Calculated properties

Compound & System & Method & Remark & Shortest bond length Hf-O [Å] & Longest bond length Hf-O [Å] & Bond length Hf-F [Å] & Bond length Hf-Cl (to the adsorbate) [Å] \\
\hline
a-HfO2 (6.7 F/nm²) & surface Hf atom (bonded to 5 O and F, and to Cl of the adsorbate; 3.3 Å below the adsorbate-free surface's top heavy atom) beside intact adsorbed AlMe2Cl, adsorbed at a surface density of 0.84 × 10¹⁴ per cm² & r2SCAN+rVV10 & one small patch, and a learned potential made the glass; the surface is metastable, as it has a lower form & 1.99 & 2.56 & 2.09 & 2.66 \\